Computed values

crystal	symmetry	case	theory	remark	result
Al3PAs2	No. 156	-	GFN1-xTB (tight binding)	-	bulk modulus 68 GPa
Mn2FeSi	Fm-3m	-	PBE	not the ground state	density of states within about 0.2 eV of the Fermi level 0.834 states/eV per atom; mean Fermi velocity 2.056 10⁵ m/s; spin polarisation near the Fermi level 21.24 %; largest spin moment on one atom 2.107 μB; Drude plasma energy (mean over directions) 3.284 eV; resistivity times mean free path, ρλ (mean over directions) 12.07 10⁻¹⁶ Ω m²
anti-CdI2-type Ti2O	No. 164	(0001)-plane biaxial strain: -4.5%, cell clamped out of plane	PET-OMAD-S (machine-learned potential)	-	energy relative to the unstrained cell 67.87 meV/atom; mean in-plane stress, positive in tension -22.51 GPa
CsPbI2Br	Pmmm	started as Pmmm	WC	doubtful: it includes the strain energy of another functional's geometry	energy of formation -1.2 eV per atom
ordered AlAs0.75P0.25	No. 215	-	PBEsol	-	volume 22 Å³ per atom
SnW2TaSe3S5	No. 156	under biaxial strain of +2.4% in the (0001) plane	PBE+D3(BJ)	-	lattice constant a 3.394 Å; shortest distance from W to its first shell of neighbours 2.452 Å; longest distance from W to its first shell of neighbours 2.567 Å
MnNi2Si	Fm-3m	-	PBEsol	-	lattice constant a 5.621 Å; density 7.495 g/cm³; mean distance to the nearest neighbour 2.434 Å
Si3GeN4SeO	P1	+0.75% biaxial strain in the (100) plane	PBE+D3(BJ)	doubtful	mean electron mass 0.48 electron masses
Al	No. 225	-	PBEsol	-	density of states within about 0.2 eV of the Fermi level 0.408 states/eV per atom; mean Fermi velocity 14.30 10⁵ m/s
BaCo2As2	I4/mmm	-	PBEsol	-	density of states within about 0.2 eV of the Fermi level 0.940 states/eV per atom; largest spin moment on one atom 0.046 μB; spin polarisation near the Fermi level 7.78 %
lead tin oxide PbSnO2	-	sheet	GLLB-SC	doubtful	mean electron mass 1.08 electron masses
ordered Ga0.5Al0.5N	No. 156	-	PBE	-	lattice constant a 3.173 Å; lattice constant c 5.146 Å; density 4.615 g/cm³; mean distance to the nearest neighbour 1.923 Å; shortest distance from N to its first shell of neighbours 1.909 Å; longest distance from N to its first shell of neighbours 1.985 Å